At the PBEsol level, the band of the bend of OH bonded to Si (the 2nd highest in wavenumber of 3 such; one mode per cell) at the reacting site after the step O-H* + Mo(NtBu)2(NMe2)2 → O-Mo(NtBu)2(NMe2)* + HNMe2 on (101) surface of α-cristobalite SiO2 with 4.9 Q³ silanols/nm² (1.6 nm² cell) (remark: not checked against measurements; the product may have lower forms) shows a surface-normal component of the infrared intensity per cell of 77 km/mol.